Within PBEsol ΔSCF on r²SCAN+rVV10 geometries, an O atom (bonded to H and C, and to Mo of the surface; donating an H bond to O) of intact adsorbed acetylacetone (enol) on bare (110)-oriented molybdenum surface (adsorbed at an areal density of 0.89/nm²) (remark: not checked against measurements) is found to have a core-level O 1s binding-energy shift (relative to O bonded to H and C in gaseous Hacac, after adding the adsorbate-free surface's work function) of -1.15 eV.